Simulation summary

[ωB97M-V/SMD//B3LYP-D4 with 12 explicit outer waters and a learned potential's vibrations] aqueous conversion of [Co(C2H7NO)2(H2O)2]²⁺ (octahedral, quartet, ligand bound by 2 alcohol OH and 2 amine N, protonated at coordinated alcohol O ×2) to [Co(C2H7NO)2(H2O)4]²⁺ (octahedral, quartet, ligand bound by 2 amine N, protonated at alcohol O ×2), balanced by liquid water; ligand, in any protonation state: ethanolamine (remark: not checked against measurements; unsure by about 10 kJ/mol): standard Gibbs energy change at 25 °C = 46.0 kJ/mol
[LC-ωPBE-D3(BJ)/SMD//B3LYP-D4 with no outer waters] aqueous conversion of [Ba(C2H3O2)(H2O)7]⁺ (distorted dodecahedral, singlet, ligand bound by 1 carboxyl O) to [Ba(C2H3O2)(H2O)5]⁺ (pentagonal bipyramidal, singlet, ligand bound by 2 carboxyl O), balanced by liquid water; ligand, in any protonation state: acetate (remark: not checked against measurements): standard Gibbs energy change at 25 °C = -11.7 kJ/mol
[ωB97M-V/SMD//B3LYP-D4 with no outer waters] aqueous conversion of [Ni(SO4)(H2O)5] (octahedral, triplet, ligand bound by 1 sulfuryl O) to [Ni(SO4)(H2O)4] (octahedral, triplet, ligand bound by 2 sulfuryl O), balanced by liquid water; ligand, in any protonation state: sulfate (remark: not checked against measurements): standard Gibbs energy change at 25 °C = 12.0 kJ/mol
[r2SCAN-D4/SMD//B3LYP-D4 with no outer waters] aqueous conversion of [Cu(C2H5O7P2)(H2O)4]⁻ (distorted square pyramidal, doublet, ligand bound by 1 phosphoryl O, protonated at alcohol O and phosphoryl O) to [Cu(C2H5O7P2)(H2O)2]⁻ (seesaw, doublet, ligand bound by 2 phosphoryl O, protonated at alcohol O and phosphoryl O), balanced by liquid water; ligand, in any protonation state: 1-hydroxyethane-1,1-diphosphonate (remark: not checked against measurements): standard Gibbs energy change at 25 °C = -2.4 kJ/mol
[r2SCAN-D4/SMD//B3LYP-D4 with no outer waters] aqueous conversion of [CoF5(H2O)]²⁻ (octahedral, singlet) to [CoF5(H2O)]²⁻ (octahedral, quintet) (remark: not checked against measurements; a species may have a lower form): standard Gibbs energy change at 25 °C = -18.1 kJ/mol
[PBE0-D3(BJ)/SMD//B3LYP-D4 with no outer waters] the aqueous conversion of [Ce(C2O4)(H2O)6]⁺ (dodecahedral, doublet, ligand bound by 2 carboxyl O) to [Ce(C2O4)(H2O)5]⁺ (capped trigonal prismatic, doublet, ligand bound by 2 carboxyl O), balanced by liquid water; ligand, in any protonation state: oxalate (remark: not checked against measurements): standard Gibbs energy change at 25 °C = -0.2 kJ/mol
[r2SCAN-D4/SMD//B3LYP-D4 with no outer waters] aqueous conversion of [Ce(H2O)8]³⁺ (square antiprismatic, doublet) to [Ce(H2O)7]³⁺ (capped octahedral, doublet), balancing H2O in the liquid state (remark: not checked against measurements; Ce's f orbital was held fixed, which can move it by several kJ/mol): standard Gibbs energy change at 25 °C = 14.4 kJ/mol
[LC-ωPBE-D3(BJ)/SMD//B3LYP-D4 with no outer waters] the aqueous conversion of [Hf(SO4)2(H2O)4] (dodecahedral, singlet, ligand bound by 4 sulfuryl O) to [Hf(SO4)2(H2O)5] (square antiprismatic, singlet, ligand bound by 3 sulfuryl O), balanced by liquid water; ligand, in any protonation state: sulfate (remark: not checked against measurements): standard Gibbs energy change at 25 °C = 16.2 kJ/mol
[r2SCAN-D4/SMD//B3LYP-D4 with no outer waters] the aqueous conversion of [Zn(C6H4O2)(OH)(H2O)]⁻ (distorted tetrahedral, singlet, ligand bound by 2 phenolic O) to [Zn(C6H4O2)(OH)(H2O)2]⁻ (trigonal bipyramidal, singlet, ligand bound by 2 phenolic O), balanced by liquid water; ligand, in any protonation state: catecholate (remark: not checked against measurements): standard Gibbs energy change at 25 °C = 8.8 kJ/mol
[r2SCAN-D4/SMD//B3LYP-D4 with no outer waters] aqueous conversion of [Cu(NO3)(H2O)5]⁺ (octahedral, doublet, ligand bound by 1 O) to [Cu(NO3)(H2O)4]⁺ (square pyramidal, doublet, ligand bound by 1 O), balanced by liquid water; ligand, in any protonation state: nitrate (remark: not checked against measurements): standard Gibbs energy change at 25 °C = 3.3 kJ/mol
[LC-ωPBE-D3(BJ)/SMD//B3LYP-D4 with no outer waters] aqueous conversion of [Ni(C2H3O2)(OH)(H2O)4] (octahedral, triplet, ligand bound by 1 carboxyl O) to [Ni(C2H3O2)(OH)(H2O)3] (octahedral, triplet, ligand bound by 2 carboxyl O), balanced by liquid water; ligand, in any protonation state: acetate (remark: not checked against measurements): standard Gibbs energy change at 25 °C = -7.3 kJ/mol
[r2SCAN-D4/SMD//B3LYP-D4 with no outer waters] the aqueous conversion of [In(C3H6NO2)(H2O)4]²⁺ (octahedral, singlet, ligand bound by 1 amine N and 1 carboxyl O) to [In(C3H7NO2)(OH)(H2O)5]²⁺ (pentagonal bipyramidal, singlet, ligand bound by 1 carboxyl O, protonated at amine N), balanced by liquid water; ligand, in any protonation state: L-alaninate (remark: not checked against measurements): standard Gibbs energy change at 25 °C = 15.4 kJ/mol
[r2SCAN-D4/SMD//B3LYP-D4 with no outer waters] aqueous conversion of [Ce(SO4)2(H2O)5] (distorted capped square antiprismatic, singlet, ligand bound by 4 sulfuryl O) to [Ce(SO4)2(H2O)6] (capped square antiprismatic, singlet, ligand bound by 3 sulfuryl O), balanced by liquid water; ligand, in any protonation state: sulfate (remark: not checked against measurements): standard Gibbs energy change at 25 °C = 3.6 kJ/mol
[LC-ωPBE-D3(BJ)/SMD//B3LYP-D4 with no outer waters] aqueous conversion of [RuO2F2(H2O)] (trigonal bipyramidal, triplet) to [RuOF2(OH)2] (trigonal bipyramidal, singlet), balancing H2O in the liquid state (remark: not checked against measurements): standard Gibbs energy change at 25 °C = 18.2 kJ/mol
[ωB97M-V/SMD//B3LYP-D4 with no outer waters] aqueous conversion of [Ru(C7H3NO4)(H2O)3]⁺ (distorted octahedral, doublet, ligand bound by 2 carboxyl O and 1 ring N) to [Ru(C7H3NO4)(H2O)4]⁺ (octahedral, doublet, ligand bound by 1 carboxyl O and 1 ring N), balanced by liquid water; ligand, in any protonation state: dipicolinate (remark: not checked against measurements): standard Gibbs energy change at 25 °C = 28.1 kJ/mol
[ωB97M-V/SMD//B3LYP-D4 with 12 explicit outer waters and a learned potential's vibrations] the aqueous conversion of [Pb(C6H4N3)(H2O)4]⁺ (square pyramidal, singlet, ligand bound by 1 ring N) to [Pb(C6H4N3)(H2O)6]⁺ (capped octahedral, singlet, ligand bound by 1 ring N), balanced by liquid water; ligand, in any protonation state: benzotriazole (remark: not checked against measurements; unsure by about 10 kJ/mol; a structure keeps a stray imaginary mode): standard Gibbs energy change at 25 °C = 5.0 kJ/mol
[ωB97M-V/SMD//B3LYP-D4 with no outer waters] aqueous conversion of [Ni(C3H2O4)(H2O)4] (octahedral, triplet, ligand bound by 2 carboxyl O) to [Ni(C3H2O4)(H2O)5] (octahedral, triplet, ligand bound by 1 carboxyl O), balanced by liquid water; ligand, in any protonation state: malonate (remark: not checked against measurements): standard Gibbs energy change at 25 °C = 23.3 kJ/mol
[r2SCAN-D4/SMD//B3LYP-D4 with no outer waters] aqueous conversion of [Ce(C2H4NO2)(OH)(H2O)5]⁺ (distorted dodecahedral, doublet, ligand bound by 1 amine N and 1 carboxyl O) to [Ce(C2H4NO2)(OH)(H2O)4]⁺ (pentagonal bipyramidal, doublet, ligand bound by 1 amine N and 1 carboxyl O), balanced by liquid water; ligand, in any protonation state: glycinate (remark: not checked against measurements; Ce's f orbital was held fixed, which can move it by several kJ/mol): standard Gibbs energy change at 25 °C = 3.4 kJ/mol
[r2SCAN-D4/SMD//B3LYP-D4 with no outer waters] aqueous conversion of [RuO(HO2)2(O2)(H2O)] (trigonal bipyramidal, triplet, ligand bound by 3 O, protonated at O ×2) to [RuO(HO2)2(O2)] (trigonal bipyramidal, singlet, ligand bound by 4 O, protonated at O ×2), balanced by liquid water; ligand, in any protonation state: peroxide (remark: not checked against measurements; a ligand is largely a radical, so the oxidation state is only formal): standard Gibbs energy change at 25 °C = -30.8 kJ/mol
[PBE0-D3(BJ)/SMD//B3LYP-D4 with no outer waters] aqueous conversion of [Cu(C3H4N2)2]⁺ (linear, singlet, ligand bound by 2 ring N, protonated at ring N ×2) to [Cu(C3H4N2)2(H2O)]⁺ (T-shaped, singlet, ligand bound by 2 ring N, protonated at ring N ×2), balanced by liquid water; ligand, in any protonation state: imidazole (remark: not checked against measurements): standard Gibbs energy change at 25 °C = 12.8 kJ/mol
[r2SCAN-D4/SMD//B3LYP-D4 with no outer waters] aqueous conversion of [Mg(HPO4)(H2O)5] (octahedral, singlet, ligand bound by 1 phosphoryl O, protonated at phosphoryl O) to [Mg(HPO4)(H2O)4] (trigonal bipyramidal, singlet, ligand bound by 1 phosphoryl O, protonated at phosphoryl O), balanced by liquid water; ligand, in any protonation state: phosphate (remark: not checked against measurements): standard Gibbs energy change at 25 °C = 19.2 kJ/mol
[ωB97M-V/SMD//B3LYP-D4 with no outer waters] aqueous conversion of [Ti(NH2O)(OH)3(H2O)] (roughly octahedral, singlet, ligand bound by 1 O on N and 1 amine N) to [Ti(NH2O)(OH)3(H2O)2] (pentagonal bipyramidal, singlet, ligand bound by 1 O on N and 1 amine N), balanced by liquid water; ligand, in any protonation state: hydroxylamine (remark: not checked against measurements): standard Gibbs energy change at 25 °C = 18.6 kJ/mol
[PBE0-D3(BJ)/SMD//B3LYP-D4 with no outer waters] aqueous conversion of [Fe(C6H5O7)(H2O)3]⁻ (octahedral, quintet, ligand bound by 1 alcohol OH and 2 carboxyl O, protonated at coordinated alcohol O) to [Fe(C6H5O7)(H2O)4]⁻ (octahedral, quintet, ligand bound by 2 carboxyl O, protonated at alcohol O), balanced by liquid water; ligand, in any protonation state: citrate (remark: not checked against measurements): standard Gibbs energy change at 25 °C = 42.6 kJ/mol
[r2SCAN-D4/SMD//B3LYP-D4 with no outer waters] the aqueous conversion of [Fe(NH3)3(H2O)3]³⁺ (octahedral, sextet) to [Fe(NH3)3(H2O)4]³⁺ (capped octahedral, sextet), balanced by liquid water (remark: not checked against measurements): standard Gibbs energy change at 25 °C = 34.6 kJ/mol
[ωB97M-V/SMD//B3LYP-D4 with no outer waters] the aqueous conversion of [Cu(C2H3O2)(OH)(H2O)3] (square pyramidal, doublet, ligand bound by 1 carboxyl O) to [Cu(C2H3O2)(OH)(H2O)2] (square planar, doublet, ligand bound by 1 carboxyl O), balanced by liquid water; ligand, in any protonation state: acetate (remark: not checked against measurements): standard Gibbs energy change at 25 °C = 3.3 kJ/mol
[PBE0-D3(BJ)/SMD//B3LYP-D4 with no outer waters] the aqueous conversion of [Cd(C6H5N3)(H2O)5]²⁺ (octahedral, singlet, ligand bound by 1 ring N, protonated at ring N) to [Cd(C6H5N3)(H2O)4]²⁺ (trigonal bipyramidal, singlet, ligand bound by 1 ring N, protonated at ring N), balanced by liquid water; ligand, in any protonation state: benzotriazole (remark: not checked against measurements): standard Gibbs energy change at 25 °C = 8.5 kJ/mol
[LC-ωPBE-D3(BJ)/SMD//B3LYP-D4 with no outer waters] aqueous conversion of [Hf(C4H4O6)(H2O)6]²⁺ (square antiprismatic, singlet, ligand bound by 1 alcohol O and 1 carboxyl O, protonated at alcohol O and carboxyl O) to [Hf(C4H5O6)(OH)(H2O)6]²⁺ (dodecahedral, singlet, ligand bound by 1 carboxyl O, protonated at alcohol O ×2 and carboxyl O), balanced by liquid water; ligand, in any protonation state: L-tartrate (remark: not checked against measurements): standard Gibbs energy change at 25 °C = 27.1 kJ/mol
[LC-ωPBE-D3(BJ)/SMD//B3LYP-D4 with no outer waters] aqueous conversion of [Bi(C6H4O2)(H2O)3]⁺ (roughly square pyramidal, singlet, ligand bound by 2 phenolic O) to [Bi(C6H4O2)(H2O)5]⁺ (pentagonal bipyramidal, singlet, ligand bound by 2 phenolic O), balanced by liquid water; ligand, in any protonation state: catecholate (remark: not checked against measurements): standard Gibbs energy change at 25 °C = 12.5 kJ/mol
[ωB97M-V/SMD//B3LYP-D4 with 12 explicit outer waters and a learned potential's vibrations] aqueous conversion of [Ga(OH)3(H2O)2] (trigonal bipyramidal, singlet) to [Ga(OH)3(H2O)] (tetrahedral, singlet), balancing H2O in the liquid state (remark: not checked against measurements; unsure by about 10 kJ/mol): standard Gibbs energy change at 25 °C = 11.0 kJ/mol
[LC-ωPBE-D3(BJ)/SMD//B3LYP-D4 with no outer waters] aqueous conversion of [FeCl3(OH)]⁻ (tetrahedral, sextet) to [FeCl3(OH)(H2O)]⁻ (trigonal bipyramidal, sextet), balancing H2O in the liquid state (remark: not checked against measurements): standard Gibbs energy change at 25 °C = 25.3 kJ/mol
[LC-ωPBE-D3(BJ)/SMD//B3LYP-D4 with no outer waters] aqueous conversion of [Ca(OH)(H2O)6]⁺ (capped trigonal prismatic, singlet) to [Ca(OH)(H2O)5]⁺ (octahedral, singlet), balancing H2O in the liquid state (remark: not checked against measurements): standard Gibbs energy change at 25 °C = -8.2 kJ/mol
[PBE0-D3(BJ)/SMD//B3LYP-D4 with no outer waters] aqueous conversion of [Zn(C7H6N2)(H2O)5]²⁺ (octahedral, singlet, ligand bound by 1 ring N, protonated at ring N) to [Zn(C7H6N2)(H2O)4]²⁺ (trigonal bipyramidal, singlet, ligand bound by 1 ring N, protonated at ring N), balanced by liquid water; ligand, in any protonation state: benzimidazole (remark: not checked against measurements): standard Gibbs energy change at 25 °C = 3.5 kJ/mol